DFT results

orthorhombic PtPd₄Ag₃Au in Imm2, no. 44 was studied in EAM (force field), where its ΔH_mix relative to PtPd₄Ag₄ (I4/mmm) and PtPd₄Au₄ (I4/mmm) equals -5.195 meV atom⁻¹.